{"formula": "an As vacancy near the interface of pseudomorphic Al0.25Ga0.75As on GaAs(001)", "case": "6.4 Å into the GaAs from interface 1, at a site bonded to 4 Ga", "xc": "HSE06", "remark": "one site in one model; one charge is only metastable; this method missed its lab check", "defect level above the GaAs VBM for a change of charge from +2 to +1 with atoms frozen in the initial-state geometry [eV]": 0.40, "Franck-Condon shift in the final state of the +2 → +1 charge transition [eV]": 0.62, "offset ΔQ of the potential energy minima in the configuration coordinate diagram, +2/+1 [amu^½ Å]": 11.5}
{"formula": "near-interface As vacancy at Al₂O₃ on As-terminated GaAs(001)", "case": "6.5 Å into the GaAs from interface 1, the upper As-terminated (001) face of GaAs against Al2O3, at a site bonded to 4 Ga", "xc": "HSE06", "remark": "one site in one model; a metastable level; the defect moves or rebonds away from this site; not converged with the cell's size; this method missed its lab check; includes rebonding", "defect level above the GaAs VBM for a change of charge from -2 to -1 with atoms frozen in the initial-state geometry [eV]": 0.26, "Franck-Condon shift in the final state of the -2 → -1 charge transition [eV]": 0.82, "offset ΔQ of the potential energy minima in the configuration coordinate diagram, -1/-2 [amu^½ Å]": 12.3}
{"formula": "V_P near the interface of pseudomorphic In₀.₅Ga₀.₅P on GaAs(001)", "case": "0.7 Å deep in In₀.₅Ga₀.₅P from interface 1, site coordinated by 3 Ga and 1 In", "xc": "HSE06", "remark": "one site in one model; one charge is only metastable; this method missed its lab check; includes rebonding", "defect level above the GaAs VBM for a change of charge from +2 to +1 with atoms frozen in the initial-state geometry [eV]": 0.21, "Franck-Condon shift in the final state of the +2 → +1 charge transition [eV]": 0.69, "offset ΔQ of the potential energy minima in the configuration coordinate diagram, +2/+1 [amu^½ Å]": 9.1}
{"formula": "interstitial H near the interface of HfO2 on GaAs(110)", "case": "0.0 Å into the GaAs from interface 2, the lower (110) face of GaAs against HfO2, bonded to 1 H at charge +1, bonded to 1 Hf at charge -1", "xc": "HSE06", "remark": "one site in one model; one charge is only metastable; the defect moves or rebonds away from this site; this method missed its lab check", "defect level above the GaAs VBM for a change of charge from 0 to +1 with atoms frozen in the initial-state geometry [eV]": 0.56, "Franck-Condon shift in the final state of the 0 → +1 charge transition [eV]": 0.71, "offset ΔQ of the potential energy minima in the configuration coordinate diagram, +1/0 [amu^½ Å]": 6.1}